DFT results

- Mg3ZnO4, thin film exposing the (100) face, approximately 8 Å thick, with Cd on the outermost Mg sites: GGA-PBE ionization energy 4.56 eV
- YbSi (001) surface (Cmcm), film 11.5 angstroms in thickness: r²SCAN specific surface energy 0.95 J/m²
- Cd2HgS3 (I-4m2), neutral Hg self-interstitial, +1% biaxial (001) strain, 30-atom supercell, elemental reference states: r²SCAN (remark: doubtful: it includes the strain energy of another functional's geometry) defect formation enthalpy ΔHf 2.45 eV
- Hf2TiC3 (Cmmm): GGA-PBEsol volume per atom 11.5 Å³ per atom
- MoCrC2 (10-10) surface (P-3m1), film 9.7 angstroms in thickness: GGA-PBEsol (remark: doubtful) density of states within about 0.2 eV of the Fermi energy 0.535 states/eV per atom
- SiO2 (Pna21), (010) surface, 14.1 Å film: HSE06@PBE ionization energy 9.41 eV [lab value: SiO2 (amorphous): ionisation energy = 9.4 eV]
- Ag6AlSn (Pmm2), neutral Sn vacancy defect, supercell size: 32 atoms, reference: pure elements: MACE-MPA-0 (machine-learned potential) defect formation enthalpy ΔHf 0.87 eV
- Pt3Te2Se4, two-dimensional crystal: WC (remark: doubtful: it includes the strain energy of another functional's geometry) ΔEf -0.32 eV atom⁻¹
- PdNiGe2 (010) surface (P21/m), film 3.5 angstroms in thickness: GGA-PBEsol density of states within about 0.2 eV of the Fermi energy 0.595 states/eV per atom
- BiSb3SeTe5 (Cm), neutral Se-on-Te antisite (site 2 of 5), supercell size: 30 atoms, reference: pure elements: PBE+D3(BJ) defect formation enthalpy ΔHf -0.16 eV
- periclase (MgO), neutral Mg vacancy defect, 54-atom simulation cell: WC total spin magnetic moment of the cell 1.995 μ_B, maximum local spin moment 0.195 μ_B
- Pt4Bi7Sb (R3): vdW-DF-cx density of states within about 0.4 eV of the Fermi energy 0.355 states/eV per atom
- Sn2SbS2I3 (Cmc21), sheet, 2 layers: rev-vdW-DF2 electron affinity (EA) 4.56 eV
- TaNbAsP (Pc): r²SCAN ΔEf -0.87 eV atom⁻¹
- MgAl (11-20) surface (R-3m), film 9.2 angstroms in thickness: GGA-PBEsol (remark: doubtful: it includes the strain energy of another functional's geometry) specific surface energy 0.80 J/m²
- Sr3TiMoO8 (R3m): GGA-PBEsol ΔEf -2.81 eV atom⁻¹